Calculated properties

[r2SCAN+rVV10] La3Sb2Sc [Immm]: interband ε_2 averaged over 800–2500 nm = 24